Calculated properties

## copper(II) orthovanadate(012) surface (P-1, no. 2)
r2SCAN results
surface energy: 0.77 J/m²